PdAuMg [I4mm]
functional: SOGGA11
average volume per atom: 16.9 A^3/atom

NbCdI$_{4}$ [C2/m]
functional: r2SCAN+D3(BJ)
lowest optical-branch frequency at the BZ center (negative for an imaginary mode): 47.74 cm^-1

KIBr$_{2}$ [P6$_{3}$/mmc]
functional: PBEsol
remark: without LO-TO splitting
top zone-centre optical mode: 208 cm^-1

YAgZn [P-6m2]
functional: PBEsol
density of states N(E) averaged over approximately E$_{F}$ ± 0.4 eV: 0.733 states/eV per atom
highest phonon frequency at q = 0 for the cell used in the calculation: 188.6 cm^-1
direction-averaged ω$_{p}$: 5.173 eV
free-carrier plasma energy in the ab plane: 5.321 eV
Drude plasma frequency for light polarized along c: 4.862 eV
direction-averaged resistivity scaling figure of merit (ρ$_{0λ}$): 10.39 10⁻¹⁶ Ω m²

ordered Ga$_{0.2}$Al$_{0.8}$P$_{0.4}$As$_{0.6}$ [I-4m2]
functional: HISS
calculated E$_{gap}$: 2.45 eV

MgZn$_{5}$O$_{6}$ [P31m]
functional: r²SCAN
D$_{calc}$: 5.216 g cm⁻³
mean nearest-neighbour distance: 1.970 Å
lattice parameter a: 5.623 Å
c-axis lattice parameter: 5.200 Å
average distance from Zn to its 4 nearest neighbors: 1.978 Å
average distance from Mg to its 4 nearest neighbors: 1.962 Å

Ca$_{4}$SeSF$_{4}$ [Cmmm]
functional: PBEsol
⟨ε$_{∞}$⟩: 4.184
orientationally averaged refractive index in the long-wavelength limit: 2.046

TiSiO$_{4}$ [Cmmm]
functional: r²SCAN
average volume per atom: 9.1 A^3/atom

ordered IrPTe$_{0.75}$S$_{0.25}$ [R3], biaxially strained by +3% in the (0001) plane
functional: HSE06
strain perpendicular to the (0001) plane: -2.118 %

LaRu2SiAs [I4mm], at 2 GPa
functional: HSE06
density of states N(E) averaged over approximately E$_{F}$ ± 0.2 eV: 0.325 states/eV per atom

beta-Si$_{3}$N$_{4}$, biaxially strained by +1.5% in the (0001) plane
functional: PBEsol
strain energy E$_{s}$: 7.965 meV per atom
average in-plane stress (σ$_{xx}$ + σ$_{yy}$)/2 (tensile > 0): 7.994 GPa

ZnSe
functional: PBEsol
calculated E$_{gap}$: 1.24 eV
experiment: band gap = 2.8 eV (0 K)

ordered In$_{0.5}$Ga$_{0.5}$As$_{0.25}$P$_{0.5}$Sb$_{0.25}$ [P2], under 1.5 GPa
functional: PBEsol
lowest optical-branch frequency at the BZ center (negative for an imaginary mode): 48.62 cm^-1

Sb2Se2ICl [C2/m]
functional: HSE06+D3(BJ)
m$_{e}$*: 0.25 m_e

YBiCu2O4 [P-3m1], 1 + 1 superlattice
functional: MS2
remark: doubtful: it includes the strain energy of another functional's geometry
heat of formation: -1.56 eV atom⁻¹

CaPtMnSi$_{2}$ [I-4m2]
functional: PET-OMat-S (machine-learned potential)
heat of formation: -0.71 eV atom⁻¹